Calculated properties

## hydroxylated monoclinic HfO2(-111), with 2.3 terminal OH and 2.3 bridging OH per nm², surface Hf atom (bonded to 6 O, and to O of the adsorbate; 1.8 Å below the adsorbate-free surface's top heavy atom) beside the adsorbed product of the step (O)2Hf(C5H5)(NMe2)* + H2O → (O)2Hf(C5H5)(OH)* + HNMe2 (earlier: HfCp(NMe2)3 binds at O-H and loses NMe2 as HNMe2, then the grafted group loses NMe2 as HNMe2 to another O-H), coverage 0.76 per nm²
HSE06 ΔSCF on r2SCAN+rVV10 geometries results
remark: its lab check passed, but had no case like this; its calibration, in a metal, may not carry over; the product may have lower forms; less sure for a transition metal in a compound
Hf 4f7/2 core-level binding energy (CLBE, from the surface's pre-adsorption vacuum level, aligned to one measured peak): 21.42 eV

## otherwise H-covered Si(001)-2×1 at ε∥ = −3.0%, reaction Cl* + H* → HCl(g) (recombinative desorption) with one atom from each of two neighbouring top atoms that aren't dimerised (SiH-Cl and SiH-H), 2.22 nm² cell
transition-state theory on ωB97M-V//r2SCAN+rVV10 with a CCSD(T) cluster correction results
remark: r2SCAN+rVV10 missed its lab check on barriers; a lower path may exist
log10 of the rate constant in s⁻¹ at 400 °C: -3.7
log10 of the rate constant in s⁻¹ at 600 °C: 0.1
log10 of the rate constant in s⁻¹ at 800 °C: 2.5
log10 of the rate constant in s⁻¹ at 1000 °C: 4.2